DD-RSH-CAM predicts that a Pb substitutional on Lu in LiLuC₂O₆ (space group R3̄) (1 of 4 replaced) has a calculated widest gap near the Fermi level of 4.966 eV, a calculated gap between filled and empty levels of 2.844 eV, a net spin moment of the cell of 1 μB and a largest spin moment on one atom of 0.352 μB.
rev-vdW-DF2 predicts that a two-dimensional crystal of OsOF₃ (space group Cmcm) (1 monolayer) has a work function of 7.95 eV.
r2SCAN+rVV10 gives MoMnIrSi (space group F-43m) (remark: doubtful: it includes the strain energy of another functional's geometry) a formation energy of -0.47 eV per atom.
evGW0@r2SCAN gives MgZnGeO₄ (space group Imma) a calculated band gap of 4.79 eV.
GGA-PBEsol predicts that the (100) surface of Zn₃SSeTe (space group Imm2) (4.0 Å thick) has an electron affinity of 3.30 eV.
SevenNet-0 (machine-learned potential) gives a neutral Mg vacancy (site 2 of 4) in Mg6ZnGa (space group Amm2) (32-atom cell, from the pure elements) a formation energy of 0.43 eV.
GGA-PBEsol predicts that the neutral C interstitial in ZrOsAs (space group P31m) (27-atom supercell) has a density of states within about 0.4 eV of the Fermi level of 0.401 states/eV per atom.
HSE06 gives Nb₂C (space group P3̄m1) a density of states within about 0.4 eV of the Fermi level of 0.265 states/eV per atom.
MACE-MPA-0 (machine-learned potential) predicts that Ba2AuO4 (space group I4/mmm) has a bulk modulus of 70 GPa.
GGA-PBEsol predicts that the neutral B interstitial in MoRu₃Ni₄ (space group Cm) (24-atom supercell) (remark: doubtful: the average over energy may be far from the value at the Fermi level itself, and can even change the other way) has a density of states within about 0.4 eV of the Fermi level of 1.200 states/eV per atom.
GGA-PBEsol predicts that the (001) surface of Cu2ZrSSeTe (space group C2/m) (7.0 Å film) has an electron affinity of 4.03 eV.
PBEsol+DMFT gives the (100) surface of Cr₈Co (space group I4/mmm) (8.4 Å thick) a largest lasting moment of a d shell in the paramagnet of 4.088 μB and a largest instantaneous moment of a d shell of 4.226 μB.
LDA gives the (110) surface of IrIn₂ (space group Fm3̄m) (6.7 Å thick) (remark: doubtful) a density of states within about 0.2 eV of the Fermi level of 0.500 states/eV per atom.
optB88-vdW gives Hf3Zr3NiBi2 (space group P31m) a density of states within about 0.4 eV of the Fermi level of 0.777 states/eV per atom.
GGA-PBEsol predicts that VMo (space group Pm-3m) has a bulk modulus of 244 GPa.
r²SCAN gives a neutral Ir vacancy (11-fold site) in ZrIr (space group P2₁/m) (32-atom supercell) a mean outward shift of the defect site's first shell of neighbours of 0.007 Å and a largest shift of a host atom of 0.176 Å.
HSE06 predicts that the (101) surface of Ag₆Al (space group I4/mmm) (8.7 Å thick) has a work function of 4.07 eV.
LDA predicts that the (10-10) surface of NiAl6 (space group R-3) (10.5 Å film) (remark: doubtful: it includes the strain energy of another functional's geometry) has a surface energy of 1.12 J/m².
GGA-PBEsol gives Pt₂PdCu₃ (space group P4/mmm) a volume of 13.2 Å³ per atom.
r²SCAN predicts that a Br substitutional on Se (next to 4 Cd) in Mg₂Cd₄S₃Se₃ (space group P3m1) (1 of 12 replaced) has a lattice constant a of 4.217 Å, a lattice constant c of 20.67 Å, a mean distance from the doped site to its 4 nearest neighbours of 2.864 Å and a change in volume per atom of 1.210 %.
GGA-PBEsol gives a (101) film of FePt4Pd (about 11 Å thick, with Au for the outermost Pt) a density of states within about 0.2 eV of the Fermi level of 1.203 states/eV per atom, a spin polarisation near the Fermi level of -5.64 % and a largest spin moment on one atom of 3.063 μB.
LDA gives the (110) surface of Li₂CaI₄ (space group C2/m) (13.0 Å thick) an ionization energy of 6.65 eV.
r2SCAN+D3(BJ)-ATM gives a neutral Se vacancy in Sr₄GeSeI₂ (space group P2/m) (32-site supercell, all Δμ = 0 relative to the elemental phases) a formation energy of 5.09 eV.
r²SCAN gives a neutral P vacancy (site 1 of 4) in In₅AlP₄Sb₂ (space group P3m1) (36-atom supercell) a mean outward shift of the defect site's first shell of neighbours of -0.426 Å and a largest shift of a host atom of 1.527 Å.
r²SCAN gives neutral Ga on the In site (site 5 of 5) in In₅Ga₂As₇ (space group P1) (28-atom supercell) a mean outward shift of the defect site's first shell of neighbours of -0.139 Å and a largest shift of a host atom of 0.152 Å.
PET-MAD-S 1.6 (machine-learned potential) predicts that a neutral Rh vacancy (11-fold site) in Rh₃Al₄ (space group R3̄m) (supercell of 28 atoms, under rhodium-rich conditions) (remark: doubtful: the cell isn't fully relaxed) has a formation energy of 2.55 eV.
r2SCAN+D3(BJ)-ATM gives the (010) surface of BaSr₂RhO₅ (space group Immm) (8.9 Å thick) a magnetic moment of 0.11 μB per atom.
r2SCAN+rVV10 gives Mn₃ReO₆ (space group P2₁/c) (remark: not the ground state; doubtful: the run may have ended in a false, metastable or unconverged electronic or spin state) a magnetic moment of 1.01 μB per atom.
HISS predicts that the (110) surface of Ta₅Fe (space group P4/mmm) (4.5 Å thick) (remark: doubtful) has a work function of 4.70 eV.
mBEEF predicts that the (112̄0) surface of Th₂N₂Se (space group P3̄m1) (6.0 Å thick) has an electron affinity of 2.46 eV.
HSE06 gives the (100) surface of Hg₂Zn₃S₄Se (space group I4̄m2) (5.9 Å thick) a surface energy of 0.37 J/m².
HSE06 gives the (110) surface of W₅Mo₃ (space group P4/mmm) (6.7 Å thick) a calculated band gap of 0.00 eV.